First-principles data

Within HSE06 ΔSCF on r2SCAN+rVV10 geometries, a C atom (in C5H16NSi, which has no bond to the surface; bonded to 3 H and Si; C-Si 1.86 Å) of reacted SiMe3(NMe2) (turned into C5H16NSi (with H from the slab, with no bond to the surface)) on α-quartz SiO$_{2}$(10-10) with 7.6 vicinal OH/nm² (at a coverage of 0.76/nm²) (remark: not checked against measurements; other products may be lower) is found to have a core-level C 1s binding-energy shift (relative to C bonded to 3 H and Si in gaseous SiMe3(NMe2)) of 1.36 eV.
An O atom (bonded to 2 In and 2 Zn; 2.77 Å from the defect) at an O vacancy holding one H (charge -1; as H on metal; the missing O was bonded to 3 In and 1 Zn; nearest metals In at 2.1 Å, Zn at 2.3 Å, In at 2.4 Å, In at 2.4 Å and In at 3.1 Å) in amorphous In-Ga-Zn oxide (In:Ga:Zn = 1:3:6) was studied in r²SCAN (remark: such values missed their lab check; a learned potential made the glass; it may ionize in a larger cell; metals trap two of the electrons, and in HSE06 such forms are almost never as stable as charge +1), where its quadrupole coupling C_Q of ¹⁷O equals 2.57 MHz and its field-gradient asymmetry η equals 0.76.
Within rev-vdW-DF2, O-precovered Mo(110) (6.8 O per nm²) with adsorbed Mo(PF$_{3}$)$_{5}$ (slab area 1.75 × 10⁻¹⁴ cm² per cell) (remark: a bond is so stretched that an adsorbate may be little more than its pieces) is found to have a net Bader charge on the adsorbate of -1.30 e, a work function change on adsorption of 0.50 eV and a highest harmonic wavenumber of the adsorbate of 860 cm-1.
IrCl3(ads) on NH-precovered Ir(111) with a NH areal density of 7.8 × 10^14 cm⁻² (1.03 nm² cell) was studied in rev-vdW-DF2 (remark: the layer rearranges into a higher form than its reference, and a lower one may exist; an adsorbed state may be short-lived; the layer has a lower arrangement that the search missed), where its shortest bond from adsorbate Ir to surface Ir equals 2.46 Å, its shortest bond from adsorbate Cl to surface Ir equals 2.48 Å and its longest Ir-Cl bond length within the adsorbate equals 2.45 Å.
Within HSE06 on r2SCAN geometries, a Ga atom (bonded to 5 O; 3.67 Å from the defect) at an O vacancy (charge +2; the missing O was bonded to 2 Ga and 1 Zn; nearest metals Ga at 2.0 Å, Ga at 2.3 Å, Zn at 2.5 Å, Ga at 3.1 Å and Ga at 3.4 Å) in gallium zinc oxide (amorphous, 2 Ga per 1 Zn) (remark: such values missed their lab check; a learned potential made the glass; includes a lasting rearrangement of the glass) is found to have a quadrupole coupling C_Q of ⁷¹Ga of -11.4 MHz.
Within GGA-PBEsol, Ti diffusion along the Σ3 (112)[1-10] symmetric tilt grain boundary in fcc Al (remark: the same calculation in r2SCAN missed its lab check) is found to have a migration barrier of the pair of substitutional Ti and a vacancy on Al sites (along [1-10]) of 1.14 eV, a migration barrier of the pair of substitutional Ti and a vacancy on Al sites (along [11-1]) of 1.54 eV, a migration barrier of the Ti interstitial or interstitialcy (along [1-10]) of 0.87 eV and a migration barrier of the Ti interstitial or interstitialcy (along [11-1]) of 1.16 eV.
Within ωB97X-D3(BJ), the gas-phase reaction Hf(CH3O)(MeCp)2(CH3) + cyclo[OSiH2OSiH2OSiH2] → Hf(OSiH2OSiH2OSiH2(cyclo[C(CH3)CHCHCHCH]))(CH3O)(MeCp)(CH3) (second reactant: a molecular model of a siloxane ring of three Si; surface modeled: silica) is found to have a Hf-C distance (broken bond, in the product) of 3.78 Å, a Hf-C Mayer bond order (broken bond, in the product) of 0.05, a Hf-O distance (new bond in the product) of 1.98 Å, a Hf-O Mayer bond order (new bond in the product) of 0.88, a Si-C distance (new bond in the product) of 1.91 Å and a Si-C Mayer bond order (new bond in the product) of 0.85.
Ti on Hf's site next to interstitial H in HfO2 (Pca21) (charge -3, spin 1, about C1 symmetry, nucleus: Hf with 7 O at 2.05 to 2.22 Å, 3.46 Å from the atom with the most spin) was studied in HSE (remark: hardly checked against measurements for such a metal; the electron may be partly the host's own; the isotropic part lacks core polarization), where its principal ¹⁷⁷Hf hyperfine value (smallest in size) equals 4.28 MHz, its principal ¹⁷⁷Hf hyperfine value (middle in size) equals 4.62 MHz and its principal ¹⁷⁷Hf hyperfine value (largest in size) equals 4.78 MHz.
The reaction SiH3Cl(g) → SiH3* + Cl* (dissociative adsorption; the two halves go to facing atoms of two dimer rows) at whichever two nearby dimer atoms give the lowest path (bare Si and bare Si) on clean Si(001) 2×1 (slab model with a 2.36 nm² lateral cell) was studied in rev-vdW-DF2//r2SCAN+rVV10 (remark: not checked against measurements), where its adsorption energy before reaction (negative if bound) equals -0.53 eV.
An O atom (bonded to 3 In and 1 Ga; 2.61 Å from the defect) at an O vacancy holding one H (charge -1; as H on metal; the missing O was bonded to 3 In and 1 Zn; nearest metals In at 1.8 Å, In at 2.1 Å, Zn at 2.2 Å, In at 2.3 Å and Ga at 3.2 Å) in amorphous In-Ga-Zn oxide (In:Ga:Zn = 2:1:1) was studied in LAK on r2SCAN geometries (remark: such values missed their lab check; a learned potential made the glass; it may ionize in a larger cell; metals trap two of the electrons, and in HSE06 such forms are almost never as stable as charge +1), where its quadrupole coupling C_Q of ¹⁷O equals -1.89 MHz.
Zr on La's site next to a vacancy of O in hexagonal La2O3 (P-3m1) (in its lowest form at each charge) was studied in DD-r2SCAN (remark: not checked against measurements), where its relaxation volume (charge +3, Fermi level at the valence band top) equals -3.4 Å³, its relaxation volume (charge +3, Fermi level at the conduction band bottom) equals -2.0 Å³, its slope of the formation energy with tensile biaxial strain in the (001) plane (charge +3, Fermi level at the valence band top) equals 192 meV/%, its slope of the formation energy with tensile strain under uniaxial stress along [100] (charge +3, Fermi level at the valence band top, minimum over orientations) equals 36 meV/% and its slope of the formation energy with tensile strain under uniaxial stress along [100] (charge +3, Fermi level at the valence band top, maximum over orientations) equals 38 meV/%.
wurtzite AlN with B on 16.7% of the cation sites and Lu on 16.7% of the cation sites (stress-free, one quasi-random Al32B8Lu8N48 cell, uniform polarization reversal through the layered hexagonal structure) was studied in LDA (remark: not checked against measurements), where its switching barrier equals 229.5 meV per formula unit, its energy of the reversed state relative to the start, with the dopants left in place equals -14.6 meV per formula unit and its spontaneous polarization (half the charge switched along c) equals 124.7 μC/cm².
the reaction Al(C$_{2}$H$_{5}$)$_{3}$* → Al(C$_{2}$H$_{5}$)$_{2}$* + C$_{2}$H$_{5}$* on Al-terminated RuAl(100) whose surface already holds 7.4 CO per nm² (slab area 1.07 × 10⁻¹⁴ cm² per cell) was studied in optB88-vdW//rev-vdW-DF2 (remark: the same calculation in rev-vdW-DF2 missed its lab check on clean surfaces' barriers; the barrier may be too high, as the path starts above the reactants' lowest state; the surface itself rearranges; the layer rearranges into a higher form than its reference, and a lower one may exist; an earlier saddle may be higher; it binds differently on the clean surface), where its energy of the transition state less that on the clean surface, both relative to the gas equals 0.37 eV.
The Si-H pair (Si$_{Ga}$–H$_{i}$) in zinc-blende gallium phosphide (charge +1, spin 1/2, about C3v symmetry, nucleus: Ga with 4 P at 2.34 to 2.35 Å, 2.34 Å from the atom with the most spin, mean of 3 alike) was studied in PBEsol on HSE06 geometries (remark: this charge is never the stable one), where its net spin on the atom (in its Voronoi cell) equals 0.006 electrons.
an unbroken Al-Sn bond near the interface between amorphous Al$_{2}$O$_{3}$ and SnO(001) (0.7 Å into the SnO from interface 1, total charge 0, reaction: Al-Sn + HCl → Al-Cl + H-Sn) was studied in r2SCAN+rVV10 + harmonic transition-state theory (remark: one path at one site in one model; only H's modes are counted; no tunnelling; not checked against measurements), where its kinetic isotope effect on the forward rate, hydrogen over deuterium (at 125 °C) equals 2.1, its kinetic isotope effect on the forward rate, hydrogen over deuterium (at 400 °C) equals 1.7, its kinetic isotope effect on the reverse rate, hydrogen over deuterium (at 125 °C) equals 2.2 and its kinetic isotope effect on the reverse rate, hydrogen over deuterium (at 400 °C) equals 1.7.
a single Y adatom on bare MgO(100) was studied in rev-vdW-DF2 (remark: the same calculation in r2SCAN+rVV10 missed its lab check on barriers; the program warned about an electronic state), where its hopping diffusion barrier in the easiest direction equals 0.714 eV.
An O atom (bonded to 3 In and 1 Zn; 3.30 Å from the defect) at interstitial H (charge -1; as a hydroxyl; nearest metals In at 2.7 Å, In at 2.7 Å, In at 2.7 Å, In at 2.8 Å and Ga at 3.1 Å) in a-In–Ga–Zn–O with cation ratio In:Ga:Zn = 3:1:1 was studied in LAK on r2SCAN geometries (remark: such values missed their lab check; a learned potential made the glass; metals trap two of the electrons, and in HSE06 such forms are almost never as stable as charge +1; includes a lasting rearrangement of the glass), where its quadrupole coupling C_Q of ¹⁷O equals -1.49 MHz.
Within harmonic transition-state theory on optB88-vdW//rev-vdW-DF2, the reaction Ru(hfac)2(CO)2* → Ru(hfac)2(CO)* + CO* on Ru(0001) precovered with 3.8 NH per nm² (1.59 nm² cell, hfac: hexafluoroacetylacetonate) (remark: the same calculation in rev-vdW-DF2 missed its lab check on clean surfaces' barriers; may be too fast, as any rise to the separated fragments isn't counted) is found to have a log10 of the forward rate constant in s⁻¹ (200 °C) of 12.7, a log10 of the forward rate constant in s⁻¹ (300 °C) of 12.7 and a log10 of the forward rate constant in s⁻¹ (400 °C) of 12.8.
Hf at the Zn position in tetragonal ordered Mg$_{0.5}$Zn$_{0.5}$Se (P-4m2) (atomically ordered alloy) was studied in r2SCAN+rVV10 with HSE06 band edges, where its zero phonon line (hole capture at charge +1) equals 1.96 eV, its relaxation energy (hole capture at charge +1) equals 0.28 eV, its mean phonon energy (hole capture at charge +1) equals 28 meV, its lower bound on the Huang Rhys factor (hole capture at charge +1) equals 10.1, its classical barrier to nonradiative capture (hole capture at charge +1) equals 2.50 eV and its emission width at 300 K (hole capture at charge +1) equals 0.30 eV.
Nb at the Ga position in wurtzite gallium nitride (P6$_{3}$mc) (charge 0, spin 1, about C3v symmetry, nucleus: Nb with 4 N at 2.06 to 2.16 Å, part of the defect and with the most spin) was studied in DD-PBE0 on HSE06 geometries (remark: transition-metal guests' couplings missed their lab check; the orbital term is left out, and may be large), where its axial ⁹³Nb hyperfine coupling b (A∥ = a + 2b) equals 22.4 MHz.
adsorbed ScI$_{3}$ on Al$_{3}$Sc(111) (mixed Al/Sc termination, C$_{2}$H$_{5}$ precoverage 5.2 nm⁻²) (slab area 1.16 × 10⁻¹⁴ cm² per cell) was studied in optB88-vdW//rev-vdW-DF2 (remark: the same calculation in rev-vdW-DF2 missed its lab check on clean surfaces; it binds differently on the clean surface), where its change in adsorption energy from the clean surface (positive if weaker) equals 2.06 eV.
Within transition-state theory on HSE06//r2SCAN+rVV10 with r2SCAN+rVV10's prefactor, a single Mn adatom on 1.5%-biaxially-tensile-strained monolayer MoS$_{2}$ (remark: the same calculation in r2SCAN+rVV10 missed its lab check on barriers; the program warned about an electronic state; may depend on the cell and k-mesh; assumes that the spin changes freely along the path; functionals disagree on its spin) is found to have a rate per path of hopping in the easiest direction (25 °C) of 2.6e+08 s⁻¹, a rate per path of hopping in the easiest direction (100 °C) of 1.7e+09 s⁻¹, a rate per path of hopping in the easiest direction (250 °C) of 1.4e+10 s⁻¹ and a rate per path of hopping in the easiest direction (400 °C) of 4.7e+10 s⁻¹.
Within PBEsol on r2SCAN geometries, vacancy-mediated Pt diffusion in orthorhombic RhSi (rhodium silicide) (Pnma) (at a Rh lattice site with a paired Rh vacancy, cell axes ordered b < a < c) (remark: not checked against measurements) is found to have a solute-vacancy binding energy (positive if they attract) of 0.23 eV.
Within HSE06//r2SCAN+rVV10, the reaction HCl(g) → HCl(surface, split or whole) on initially bare tetragonal SrTiO3(001), SrO-ended, after adsorbing 7.4 HCl per nm² (1.21 nm² cell) (remark: not checked against measurements; a rebuilt layer, which a real surface needn't reach) is found to have a mean reaction energy (from zero up to this coverage) of -1.84 eV and a mean reaction energy (from 5.0 per nm² up to this coverage) of -1.40 eV.
Within PBEsol on r2SCAN geometries, an Sn atom inserted into amorphous La$_{2}$O$_{3}$ (total charge +2, sample mean over the set of cells) (remark: not checked against measurements; a learned potential made the glass; a saddle is unconfirmed; a lower path may be missing; the glass settles at the lowest site, which raises the barrier) is found to have a barrier to migrate 10 Å from its lowest site of 4.58 eV.
Within rev-vdW-DF2, the reaction Hf(MeCp)(NH)* → Hf(MeCp)* + NH* on Hf/N-terminated HfN(100) (remark: this method missed its lab check) is found to have an activation barrier from the adsorbed reactant of 2.37 eV.
SiHCl$_{3}$* → SiCl$_{3}$* + H* over Si-terminated tetragonal MoSi$_{2}$(112) in the presence of 8.1 CO per nm² (slab area 1.24 × 10⁻¹⁴ cm² per cell) was studied in r2SCAN+rVV10//rev-vdW-DF2 (remark: the same calculation in rev-vdW-DF2 missed its lab check on clean surfaces' barriers; the layer has a lower arrangement that the search missed; the surface itself rearranges; counts from the reactant's rearranged layer; the top may be too high, as its layer is in a higher form than the reactant's; may include a further rebuilding of the surface; only an estimate, as no saddle converged), where its energy of the transition state less that on the clean surface, both relative to the gas equals 0.20 eV.
Within rev-vdW-DF2, the reaction Rh(CH2CHCH2)(CO)* → Rh(CO)* + CH2CHCH2* on Rh(100) is found to have a Rh-C distance in the transition state (breaking bond) of 3.08 Å, a magnitude of the transition state's imaginary frequency (rigid slab) of 108 cm-1, a net Bader charge on the adsorbate in the transition state of -0.40 e and a zero-point correction to the forward barrier of -0.03 eV.
Within r2SCAN on HSE06 geometries, the Ti-H pair (Ti$_{Al}$–H$_{i}$) in w-aluminum nitride (charge +1, spin 1/2, about Cs symmetry, nucleus: Al with 4 N at 1.89 to 1.90 Å, 3.2 Å from the atom with the most spin, mean of 2 alike) (remark: this charge is never the stable one; the isotropic part lacks core polarization) is found to have an isotropic ²⁷Al hyperfine coupling a of 4.46 MHz and an axial ²⁷Al hyperfine coupling b (A∥ = a + 2b) of 0.69 MHz.
Within HSE, the Mg-Zn pair (Mg$_{In}$–Zn$_{In}$) in bixbyite indium oxide (charge -1, spin 1/2, on the In site with 6 O at a mean 2.18 Å and the In site with 6 O at a mean 2.19 Å, about C1 symmetry, nucleus: O with 4 In at 2.15 to 2.25 Å, 2.71 Å from the atom with the most spin) (remark: this charge is never the stable one) is found to have an isotropic ¹⁷O hyperfine coupling a of -8.14 MHz, an axial ¹⁷O hyperfine coupling b (A∥ = a + 2b) of -9.32 MHz, a quadrupole coupling eQVzz/h of ¹⁷O of -1.08 MHz, a field-gradient asymmetry η of 0.75, a net spin on the atom (in its Voronoi cell) of 0.050 electrons and a net s spin on the atom (in its PAW sphere) of 0.001 electrons.
Within HSE06-D3(BJ)//r2SCAN+rVV10, the reaction PH3(g) → PH2* + H* (dissociative adsorption) at neighbouring atoms of two dimers in one row (bare Ge and bare Ge) on clean Si(001) 2×1 (slab model with a 2.36 nm² lateral cell) (remark: r2SCAN+rVV10 missed its lab check on barriers; a state with two lone dangling bonds may have a lower, spin-polarized form; the adsorbed state is at another site) is found to have an activation barrier (from the adsorbed state) of 0.97 eV.
WO(C$_{6}$H$_{6}$)* → W(C$_{6}$H$_{6}$)* + O* on W(110) was studied in harmonic transition-state theory on RPBE//rev-vdW-DF2 (remark: an adsorbate's ring lies on the surface, and has nearly left its metal; the barrier may be far too high, as the path may not begin at the reactant's lowest pose), where its log10 of the forward rate constant in s⁻¹ (200 °C) equals 0.4, its log10 of the forward rate constant in s⁻¹ (300 °C) equals 2.6, its log10 of the forward rate constant in s⁻¹ (400 °C) equals 4.2 and its log10 of the backward rate constant in s⁻¹ (300 °C, per site at unit coverages) equals 3.7.